According to hybrid DFT (HSE06), a neutral missing manganese atom in tetragonal Ta2Mn [I4/mmm] (simulation box of 27 atoms) has a density of states within about 0.4 eV of the Fermi energy of 0.358 states/eV per atom. At the r²SCAN+SOC level, rhombohedral Ti2Co3Ir3 [R-3m] shows a density of states within about 0.4 eV of the Fermi energy of 0.996 states/eV per atom.